## ScCuOTe (space group Pmm2), +3% biaxial strain in the (001) plane
PBEsol results
total energy per atom referenced to zero strain: 18.92 meV atom⁻¹
mean in-plane normal stress in the tension-positive convention: 5.600 GPa